Computed values

orthorhombic Ba₃Ni₂O₅ (Cmce, no. 64) by r2SCAN+U → largest atomic magnetic moment 1.59 μ_B, magnetization 0.00 T, energy change from FM to the most stable non-FM ordering -108 meV per magnetic atom
monoclinic Bi₂FeO₅ (P2₁, no. 4) by r2SCAN+U → ρ 8.00 g cm⁻³, E_compound − E_competing phases 93 meV/atom
orthorhombic MnRhB(100) slab (Pnma, no. 62) by DFT-r2SCAN → surface formation energy 2.0 J/m^2
monoclinic CoSnNbO₆ (P2, no. 3) by r2SCAN+U+rVV10 → ρ 6.11 g cm⁻³, E_compound − E_competing phases 56 meV/atom
trigonal AlMo₅O₉ (P-3, no. 147) by r2SCAN+U → bulk modulus B0 200 GPa
rhombohedral NO₂ (R-3, no. 148) by rev-vdW-DF2 → ρ 1.99 g cm⁻³, E_compound − E_competing phases 122 meV/atom; vs lab value: NO2 (solid, Im-3): density 1.979 g/cm³ (78 K)
triclinic CrTiO₃ (P-1, no. 2) by r2SCAN+U → bulk modulus B0 214 GPa
monoclinic GaTi₂SiN₅ (P2/c, no. 13) by DFT-r2SCAN → net magnetization 0.0 μB per atom
orthorhombic Y₂PtO₅ (Pbam, no. 55) by r2SCAN+rVV10 → ρ 8.31 g cm⁻³, E_compound − E_competing phases 44 meV/atom, atomization energy per atom 6.39 eV atom⁻¹
VCu2Zn (P4/m) by DFT-r2SCAN → cell volume per atom 13 A^3/atom
orthorhombic TiMnSi₂ (Pbam, no. 55), no spin by DFT-r2SCAN → ρ 5.13 g cm⁻³, atomization energy per atom 4.84 eV atom⁻¹, density of states at the Fermi level 0.758 per eV per atom
monoclinic PtVSbS₆ (P2/c, no. 13) by r2SCAN+rVV10 → ρ 5.07 g cm⁻³, E_compound − E_competing phases 29 meV/atom, atomization energy per atom 4.16 eV atom⁻¹
triclinic FeInHf₂O₆ (P-1, no. 2) by r2SCAN+U → cell volume per atom 14 A^3/atom
tetragonal NiPdSi (P4/nmm, no. 129) by DFT-r2SCAN (remark: the crystal is unstable) → reaction energy ΔE for loss of nickel as the elemental solid 0.22 eV per Ni atom
hexagonal RuCu₃Si₃ (P6₃/mmc, no. 194) by DFT-r2SCAN → net magnetization 0.0 μB per atom
monoclinic Ga₂Si (P2/c, no. 13) by DFT-r2SCAN → E_f 0.0 eV atom⁻¹
Fe3IrO6 (Ia-3) by r2SCAN+U (remark: the magnetic order is undecided) → net magnetization 0.0 μB per atom
NiOs2O6 (P42/mnm) by DFT-HSE06 → calculated energy band gap 0.8 eV
monoclinic CrTiF₈ (P2₁/c, no. 14) by r2SCAN+U+rVV10 → calculated Eg^dir 1.54 eV
VNi9In2 (P4/mmm) by DFT-r2SCAN → bulk modulus B0 182 GPa
monoclinic Ca₃Mg₂As₂S₂ (P2₁/m, no. 11) by DFT-r2SCAN → E_f -1.7 eV atom⁻¹
Fe10V9O30 (P1) by r2SCAN+U → ρ 4.94 g cm⁻³, E_compound − E_competing phases 36 meV/atom
monoclinic W₂O₅I₂ (C2/c, no. 15) by r2SCAN with spin-orbit coupling → VBM spin splitting (r2SCAN) 0.000 meV, linear-in-k spin-splitting parameter of the valence band edge from r²SCAN 0.00 eV Å, Rashba contribution to the spin texture at the valence band edge (r2SCAN) 0.00 %, CB-edge spin splitting Δc from r2SCAN 0.000 meV, r²SCAN linear spin-splitting constant α_CBM 0.00 eV Å
orthorhombic Ba₂CuCoN₂ (Pbcm, no. 57) by DFT-r2SCAN → cell volume per atom 20 A^3/atom
Mn3SiSe5 (P2221) by r2SCAN+rVV10 → E_f -0.8 eV atom⁻¹
Ca3Sb (C2/m) by DFT-r2SCAN (remark: the magnetic order is undecided) → largest atomic magnetic moment 0.08 μ_B, magnetization 0.01 T, absolute value of the spin polarization at EF 9 %
InGa2AlO6 (P21/c) by DFT-r2SCAN → E_f -2.3 eV atom⁻¹
HfCoSn (P-62m) by DFT-r2SCAN → largest atomic magnetic moment 1.24 μ_B, magnetization 0.00 T, absolute value of the spin polarization at EF 0.00 %, energy change from FM to the most stable non-FM ordering -73 meV per magnetic atom
monoclinic MnAlZrO₅ (P2₁/c, no. 14) by r2SCAN+U → cell volume per atom 10 A^3/atom
tetragonal LaMn₃AlN₄ (P4₂/m, no. 84) by DFT-HSE06 → calculated Eg^dir 0.98 eV, ρ 5.71 g cm⁻³
tetragonal NaSrP (P4/nmm, no. 129) by BEEF-vdW → calculated energy band gap 1.2 eV
Sc2ZrFe4Ru2Sb3 (I4/mmm) by DFT-PBEsol → G 89 GPa, Young's modulus of elasticity 231 GPa